r2SCAN gives an interstitial hydrogen atom (H_i) in Si3N4 glass (averaged over sites, E_F = E_VBM, relative to H2 molecules) (remark: the same calculation in HSE06 failed its lab check in oxides; a learned potential made the glass) a formation energy for q = +1 of -1.27 eV, a formation energy for q = 0 of 0.72 eV and a formation energy for q = -1 of 2.12 eV. r2SCAN gives an interstitial hydrogen atom (H_i) in Si4N2O5 glass (averaged over sites, E_F = E_VBM, relative to H2 molecules) (remark: the same calculation in HSE06 failed its lab check in oxides; a learned potential made the glass) a formation energy for q = +1 of -1.60 eV, a formation energy for q = 0 of 1.06 eV and a formation energy for q = -1 of 2.91 eV. r2SCAN predicts that niobium at the zirconium position (NbZr) in Zr2Al2O7 glass (site-averaged, E_F at the VBM, relative to bcc Nb and ω-Zr) (remark: the same calculation in HSE06 failed its lab check; a learned potential made the glass) has a formation energy for q = +1 of 0.16 eV, a formation energy for q = 0 of 3.16 eV and a formation energy for q = -1 of 6.84 eV. r2SCAN gives calcium at the hafnium position (CaHf) in HfSiO4 glass (site-mean value, Fermi energy at the valence band edge, chemical potentials from face-centered cubic calcium and hexagonal close-packed hafnium) (remark: the same calculation in HSE06 failed its lab check; a learned potential made the glass) a formation energy for q = 0 of 4.88 eV, a formation energy for q = -1 of 5.91 eV and a formation energy for q = -2 of 6.90 eV. r2SCAN predicts that hydrogen at the oxygen position (HO) in SnO2 glass (avg. over sites, E_F = 0 at the VBM, H2 and O2 molecule references) (remark: the same calculation in HSE06 failed its lab check; a learned potential made the glass) has a formation energy for q = +1 of 1.09 eV. r2SCAN gives selenium at the oxygen position (SeO) in La2O3 glass (site average, E_F = 0 at the valence band edge, reference phases: Se (trigonal), O2 molecule) (remark: the same calculation in HSE06 failed its lab check; a learned potential made the glass) a formation energy for q = +2 of 0.39 eV, a formation energy for q = +1 of 1.85 eV, a formation energy for q = 0 of 2.46 eV and a formation energy for q = -1 of 5.81 eV. r2SCAN predicts that hafnium at the tin position (HfSn) in ZnSnO3 glass (mean over sites, Fermi level at the valence band's top, against hcp Hf and grey Sn) (remark: the same calculation in HSE06 failed its lab check; a learned potential made the glass) has a formation energy for q = +1 of -5.60 eV and a formation energy for q = 0 of -5.60 eV. HSE06 gives chlorine at the oxygen position (ClO) in TeO2 glass (avg. over sites, E_F = 0 at the VBM, Cl2 and O2 molecule references) (remark: this method failed its lab check; a learned potential made the glass) a formation energy for q = +1 of -0.54 eV and a formation energy for q = 0 of 2.20 eV.